1. WRu₄Al₃ (I4/mmm, #139), -1.5% uniaxial strain along [100]: MACE-MPA-0 (machine-learned potential) wavenumber of the lowest-lying optical phonon at the Brillouin zone centre (negative if imaginary) 116.2 1/cm
2. LaScCu₂ (Fm-3m, #225): PET-OMAD-S (machine-learned potential) speed of sound (longitudinal, polycrystalline) 3.638 km/s, aggregate shear-wave velocity V_S 1.251 km/s, Debye temperature (elastic) 155.7 K